crystal; theory; remark; result
rhombohedral ScCl3(0001)/trigonal BaMg2Sb2(0001) interface; r²SCAN+rVV10; -; "work of separation W_sep 0.22 J/m2; shortest interfacial contact distance 2.82 angstrom; interfacial dipole energy 0.16 eV"
interface between Nb3Sn and Si(110); DFT (r2SCAN); -; interface energy per unit area 0.16 J/m2
tetragonal TiAl(001)/cubic Sc2O3(110) interface; r²SCAN+rVV10; -; "shortest interfacial contact distance 1.98 angstrom; interfacial dipole energy 2.63 eV"
monoclinic As2Se3(010)/cubic HoNiSb(110); r²SCAN+rVV10 with HSE06 band edges; 4f levels left out; "valence band lineup (film measured from the substrate) -0.90 eV; conduction band lineup (film measured from the substrate) 0.65 eV"
amorphous SiO2/largely crystalline HfO2 stack with an Ca–La oxide layer (50% Ca, 50% La) at a total cation areal density of 3.6×10¹⁴ cm⁻²; DFT (r2SCAN); "a learned potential made the glass; this method failed its lab check"; "ΔVth -0.350 V; thickness increase 1.269 angstrom; energy per cation relative to the crystalline oxide -0.650 eV"
In0.4375Ga0.5625As0.9375Sb0.0625/GaAs0.5Sb0.5 on InP(001); HSE06 + SOC; -; "conduction band lineup (second layer measured from the first layer) 0.470 eV; valence band lineup (first layer measured from the second layer) -0.268 eV; calculated bandgap of the first layer 0.539 eV; calculated bandgap of the second layer 0.741 eV"
junction between InAs and AlxGa1−xSb (x = 0.4375), coherently strained to (001)-oriented InAs; HSE06 + SOC; -; "conduction band lineup (second layer measured from the first layer) 1.251 eV; valence band lineup (first layer measured from the second layer) -0.437 eV; calculated bandgap of the first layer 0.300 eV; calculated bandgap of the second layer 1.113 eV"
bilayer TaNi2S2; r²SCAN+rVV10; this method failed a lab check: work of separation; ideal work of separation 0.383 J/m2